Computed values

Crystal & Symmetry & Case & Functional & Result \\
\hline
zinc-blende SnGe & - & - & GGA-PBEsol & unit-cell parameter a 6.110 Å \\
Bi3SbTe6 & - & sheet & GGA-PBE & unit-cell parameter a 4.396 Å; b-axis lattice constant 7.621 Å; separation of the outermost nuclei along the surface normal 7.559 Å \\
SrMn₂P₂ & #164 & - & GGA-PBEsol & unit-cell parameter a 3.772 Å; c-axis length 7.053 Å; calculated density 4.958 g/cm3; ⟨dNN⟩ 2.384 Å; minimum atomic pair distance r_min 2.227 Å \\
Sn₇Ge₃Si₂ & #156 & gallium incorporated on the tin sublattice (GaSn) (site 5 of 7), doped with 4.76% gallium & GGA-PBE & unit-cell parameter a 4.383 Å; c-axis length 21.64 Å; average distance from the dopant site to its 4 nearest neighbors 2.633 Å; ΔV_atom/V_atom -1.460 % \\
NaScSe2O6 & Pnma & Y substituting for Sc, 1 in 4 & r²SCAN & unit-cell parameter a 12.85 Å; b-axis lattice constant 5.538 Å; c-axis length 8.270 Å; average distance from the dopant site to its 6 nearest neighbors 2.242 Å; ΔV_atom/V_atom 2.680 % \\
MgCd₄ZnSe₆ & #6 & - & LDA & unit-cell parameter a 7.256 Å; b-axis lattice constant 4.186 Å; c-axis length 10.28 Å \\
ZrTiSi₂ & #26 & - & r²SCAN & unit-cell parameter a 3.717 Å; b-axis lattice constant 5.170 Å; c-axis length 6.795 Å \\
Ag2InGaO4 & P2/m & - & GGA-PBEsol & unit-cell parameter a 5.450 Å; b-axis lattice constant 3.130 Å; c-axis length 6.483 Å \\